Computed values

Within r2SCAN+rVV10, SbBr₃ on clean Cu(111) (intact molecule, surface coverage 1.14 nm^-2) (remark: this method missed its lab check; at best metastable, as a reacted form is lower in r2SCAN+rVV10) is found to have an adsorption energy (negative if bound) of -1.05 eV.
HfI₄-adsorbed hydroxylated anatase TiO₂ (001) surface, 4.7 terminal OH groups/nm² (intact molecule, surface coverage 0.78 nm^-2) was studied in RPBE-D3//r2SCAN+rVV10 (remark: not checked against measurements; the real surface's reconstruction is left out), where its adsorption energy (negative if bound) equals -0.78 eV.
atomic I adsorbed on Si-terminated C54-TiSi2(111) precovered with 17.6 Ti per nm² (slab area 1.36 × 10⁻¹⁴ cm² per cell) was studied in rev-vdW-DF2 (remark: this method missed its lab check on clean surfaces; the program warned about an electronic state), where its adsorption energy (negative if bound) equals -4.10 eV and its change in adsorption energy from the clean surface (positive if weaker) equals -1.64 eV.
Within vdW-DF2, SF₆ on the Ru(0001) surface covered by one monolayer of H occupying fcc threefold hollows (intact molecule, surface coverage 0.99 nm^-2) (remark: not checked against measurements) is found to have an adsorption energy (negative if bound) of -0.23 eV.
H2 adsorbed on fluorinated monoclinic HfO2(001), with 7.6 bridging F per nm² (coverage 0.95 per nm², intact) was studied in r2SCAN+rVV10 (remark: not checked against measurements; one of several forms of this termination; the surface is metastable, as it has a lower form), where its adsorption energy (negative if bound) equals -0.22 eV.
pyrrole adsorbed on Mo(110), with half a layer of O in threefold hollows (2×1) (intact molecule, surface coverage 0.89 nm^-2) was studied in rev-vdW-DF2 (remark: not checked against measurements), where its adsorption energy (negative if bound) equals -0.89 eV.
Al(acetylacetonate)I2/NiAl(110) (Al/Ni-terminated) (acac: acetylacetonate) was studied in rev-vdW-DF2 (remark: this method missed its lab check), where its adsorption energy (negative if bound) equals -1.07 eV and its formation energy (against Al(s), CH4(g), H2O(g), HI(g) and H2(g)) equals 0.34 eV.
atomic H adsorbed on α-cristobalite SiO2(101) with 2.4 OSiMe3 and 2.4 OH per nm² (coverage 0.61 per nm²) was studied in RPBE-D3//r2SCAN+rVV10 (remark: not checked against measurements; one of several forms of this termination; at best metastable, as a reacted form is lower in r2SCAN+rVV10), where its adsorption energy (negative if bound) equals -0.05 eV and its adsorption energy (against half a free H2 molecule) equals 2.23 eV.
H₂ on amorphous Al₂O₃ bearing 7.2 nm⁻² F (intact molecule, surface coverage 0.90 nm^-2) was studied in rev-vdW-DF2//r2SCAN+rVV10 (remark: not checked against measurements; one small patch, and a learned potential made the glass; the surface is metastable, as it has a lower form), where its adsorption energy (negative if bound) equals -0.14 eV.
SiMe2(NMe2)2 adsorbed on Co(0001), with a full layer of H in fcc hollows (intact molecule, surface coverage 1.19 nm^-2) was studied in r2SCAN+rVV10 (remark: not checked against measurements; at best metastable, as a reacted form is lower in r2SCAN+rVV10), where its adsorption energy (negative if bound) equals -0.66 eV.
TMA on Ge(111) terminated by one H per top-layer Ge atom (intact molecule, surface coverage 0.80 nm^-2) was studied in RPBE-D3//r2SCAN+rVV10 (remark: not checked against measurements; counts from the monomer, though the vapour can be largely dimers), where its adsorption energy (negative if bound) equals -0.45 eV.
Within optB88-vdW//rev-vdW-DF2, atomic Cl adsorbed on Si-terminated CoSi2(111) precovered with 5.4 SiCl per nm² (1.12 nm² cell) (remark: the same calculation in rev-vdW-DF2 missed its lab check on clean surfaces) is found to have an adsorption energy (negative if bound) of -2.99 eV and a change in adsorption energy from the clean surface (positive if weaker) of 0.17 eV.
Within rev-vdW-DF2, Al(acac)(CH3)2 adsorbed on Al-terminated θ-CuAl2(001) (acac: acetylacetonate) (remark: this method missed its lab check) is found to have an adsorption energy (negative if bound) of -1.95 eV and a formation energy (against Al(s), CH4(g), H2O(g) and H2(g)) of 2.73 eV.
surface-bound CH₃CH₂CH₃ on aluminum-terminated Al₃Ti(110) was studied in rev-vdW-DF2 (remark: this method missed its lab check), where its adsorption energy (negative if bound) equals -0.27 eV and its formation energy (against CH4(g) and H2(g)) equals 1.06 eV.
Within vdW-DF2, W(CO)₆ adsorbate on TiN(111) with a mixed O/O-H termination (2:1) that completely fills the next-layer N sites (intact molecule, surface coverage 1.08 nm^-2) (remark: not checked against measurements; an idealized termination) is found to have an adsorption energy (negative if bound) of -0.50 eV.
the adsorbed cyclo[CH₂CH₂CH₂CH₂CH₂] species on (011)-oriented, silicon-terminated RhSi (isostructural with MnP, axes chosen so that b < a < c) was studied in optB88-vdW//rev-vdW-DF2 (remark: the same calculation in rev-vdW-DF2 missed its lab check), where its adsorption energy (negative if bound) equals -0.60 eV and its formation energy (against CH4(g) and H2(g)) equals 2.88 eV.
Within RPA+rSE@PBEsol//r2SCAN+rVV10, H2O adsorbed on GaN(0001), with OH on three in four of the top Ga atoms and H2O on the rest (intact molecule, surface coverage 0.95 nm^-2) (remark: not checked against measurements; the slab has an unscreened polarization field; the surface is metastable, as it has a lower form; a bond of the surface opens) is found to have an adsorption energy (negative if bound) of -0.71 eV.
Within r2SCAN+rVV10, monomeric trimethylaluminum on bare In₀.₅Ga₀.₅As(110) (intact molecule, surface coverage 0.69 nm^-2) (remark: this method missed its lab check; the alloy is an ordered stand-in; counts from the monomer, though the vapour can be largely dimers) is found to have an adsorption energy (negative if bound) of -1.28 eV.
Within r2SCAN+rVV10//rev-vdW-DF2, Ir(MeCp)(cod) adsorbed on Ir(211) (cod: 1,5-cyclooctadiene) (remark: the same calculation in rev-vdW-DF2 missed its lab check) is found to have an adsorption energy (negative if bound) of -5.07 eV and a formation energy (against Ir(s), CH4(g) and H2(g)) of 11.52 eV.
Hf(NEtMe)4 adsorbed on a free monolayer of h-BN (intact molecule, surface coverage 0.74 nm^-2) was studied in RPBE-D3//r2SCAN+rVV10 (remark: not checked against measurements), where its adsorption energy (negative if bound) equals -0.71 eV.
Within r2SCAN+rVV10//rev-vdW-DF2, CH4 adsorbed on Al/Sc-terminated Al3Sc(111) (remark: the same calculation in rev-vdW-DF2 missed its lab check) is found to have an adsorption energy (negative if bound) of -0.20 eV.
Ru(EtCp)2 adsorbed on fluorinated wurtzite ZnO(10-10), with 11.9 F per nm² (coverage 0.50 per nm², intact) was studied in ωB97M-V//r2SCAN+rVV10 (remark: not checked against measurements; the surface is metastable, as it has a lower form; a bond of the surface opens), where its adsorption energy (negative if bound) equals -1.59 eV.
Within rev-vdW-DF2//r2SCAN+rVV10, hexafluoroacetylacetone (enol) adsorbed on bare β-Ga2O3(010) (coverage 0.73 per nm², intact) (remark: not checked against measurements; the surface is metastable, as it has a lower form; at best metastable, as a reacted form is lower in r2SCAN+rVV10; a bond of the surface opens) is found to have an adsorption energy (negative if bound) of -1.97 eV.
Within optB88-vdW//rev-vdW-DF2, CO adsorbed on Rh(111) with an N precoverage of 6.0 nm⁻² (slab area 1.01 × 10⁻¹⁴ cm² per cell) (remark: the same calculation in rev-vdW-DF2 missed its lab check on clean surfaces; the layer has a lower arrangement that the search missed) is found to have an adsorption energy (negative if bound) of -1.79 eV and a change in adsorption energy from the clean surface (positive if weaker) of 0.21 eV.